Compound; Space group; Case; Theory; Remark; Highest zone-center phonon frequency [cm-1]
SnAuSb; No. 156; at 6 GPa; vdW-DF-cx; without LO-TO splitting; 146